First-principles data

Formula, Space group, Case, Method, Ionization energy [eV]
SrCaZn2F8, I-4, "(001) surface, ending in 2 F over CaZn, from the bulk band edges", HSE06, 10.1
YGaO3 (1 1 0), No. 15, "O-terminated, with Y beneath, from the bulk band edges", r²SCAN, 6.7
orthorhombic KCdF3, Pnma, "(100) surface, ending in 2 F over K, from the bulk band edges", r²SCAN, 7.8
wurtz-stannite Cu2HgSiSe4 (1 1 0), -, "HgSe-terminated, with CuSe beneath, from the bulk band edges", HSE06, 5.3
CsSbSe2 (1 0 0), No. 14, "CsSe-terminated, with Se beneath, from the bulk band edges", HSE06, 4.4
trizinc dinitride (1 1 0), No. 206, "Zn-terminated, with Zn2N beneath, from the bulk band edges", r²SCAN, 4.3
Sr2CuGe2O7 (1 1 0), No. 113, "Sr-terminated, with 2 O beneath, from the bulk band edges", HSE06, 6.1
BaMoO3(SeO3), No. 14, "(1 1 -1) slab, O-terminated, with BaOSe and O beneath, from the bulk band edges", HSE06, 7.2
Ba4TeSe2S (0 1 3), No. 74, "terminated by half a plane of Ba, with Te2SeS beneath, from the bulk band edges", r2SCAN+rVV10, 4.0
Cu3PSe2S2 (0 1 0), No. 31, "Cu2S2-terminated, with CuPSe beneath, from the bulk band edges", HSE06, 5.4
La2Ni2O5 (0 0 1), No. 15, "terminated by half a plane of O, with half a plane of O and La2O beneath, from the bulk band edges", r2SCAN+U, 4.2
Ba2GeSb4S10 (0 0 1), No. 135, "terminated by 2 S, with Ba2Ge beneath, from the bulk band edges", HSE06, 6.0
dimagnesium cobalt pentahydride (1 0 0), No. 129, "terminated by 2 H, with Mg2CoH beneath, from the bulk band edges", HSE06, 4.3
BeSiAsP, I212121, "(011) surface, ending in half a plane of As over Be, from the bulk band edges", r²SCAN, 5.0
pyrite-type magnesium ditelluride (1 0 0), No. 205, "Te-terminated, with Mg beneath, from the bulk band edges", HSE06, 5.5
Ruddlesden–Popper Sr2FeO3F (1 0 0), -, "Sr2FeO3F-terminated, with Sr2FeO3F beneath, from the bulk band edges", HSE06, 4.6
Ruddlesden–Popper BaLa2In2O7 (0 0 1), -, "O-terminated, with 2 In beneath, from the bulk band edges", r²SCAN, 5.3
orthorhombic antimony(III) sulfide (1 0 0), -, "S-terminated, with Sb beneath, from the bulk band edges", HSE06, 5.8
ZrPtSn, F-43m, "(111) surface, ending in Zr over Pt, from the bulk band edges", HSE06, 3.7
TlCl2 (0 0 1), No. 88, "Cl-terminated, with Tl beneath, from the bulk band edges", HSE06, 7.9
Ba2Mg12Sn7 (11-20), No. 147, "Mg-terminated, with Sn beneath, from the bulk band edges", HSE06, 3.6
C8H7CoN3O2S2 (0 1 0), No. 2, "terminated by H (out of HN), with H, S, half a plane of C, H (out of CH2), CHO (out of C3HO), 2 C (out of C3HO), N, CH (out of CH2), half a plane of C, H, N (out of HN) and CS beneath, from the bulk band edges", HSE06, 6.7
Mg3NiO4 (3 1 0), No. 221, "MgNiO2-terminated, with Mg2O2 beneath, from the bulk band edges", HSE06, 6.1
In3CrF6 (11-20), No. 148, "In-terminated, with In, 4 F, In and F beneath, from the bulk band edges", r2SCAN+U, 4.5
In2Nb3F9 (1 1 0), No. 12, "InF-terminated, with F beneath, from the bulk band edges", r²SCAN, 4.4
NiV2Te2O10 (1 0 1), No. 2, "O-terminated, with half a plane of Te and O beneath, from the bulk band edges", r2SCAN+U, 6.7
V2SiO4 (1 1 0), No. 227, "terminated by half a plane of V, with O beneath, from the bulk band edges", HSE06, 4.8
chalcopyrite copper aluminium disulphide (1 0 1), No. 122, "Cu-terminated, with S and Cu beneath, from the bulk band edges", r²SCAN, 5.4
MnSc2O4, Fd-3m, "(110) surface, ending in half a plane of O over half a plane of Sc, half a plane of O and MnScO2, from the bulk band edges", HSE06, 6.3
titanium trisulphide (1 0 -1), No. 11, "S-terminated, with 2 S beneath, from the bulk band edges", r2SCAN+rVV10, 5.5
MgHg3Se4 (1 0 1), No. 121, "terminated by half a plane of Hg, with Se and Hg beneath, from the bulk band edges", r2SCAN+rVV10, 6.2
Ba2SeS, R-3m, "(10-14) surface, ending in Ba2SeS over Ba2SeS, from the bulk band edges", HSE06, 4.9